Simulation summary

According to HSE, rhombohedral CsRbHCl (space group #160) has an a of 4.627 Å, a unit cell dimension c of 22.91 Å, a D_calc of 2.989 g/cc, a mean nearest-neighbour (NN) spacing of 3.211 Å, a shortest center-to-vertex distance in the Rb coordination polyhedron of 3.151 Å and a maximum distance from Rb to its first-shell neighbors of 3.303 Å.